DFT results

Compound	Symmetry	System	Method	Cubic forces at classical thermal displacements percent of harmonic	Four phonon percent of heat carrying phonons scattering	Tunnelling percent of conductivity
Sr3SiO5 (tristrontium silicate)	P4/ncc, No. 130	calculated at 300 K	r2SCAN meta-GGA	15	17	28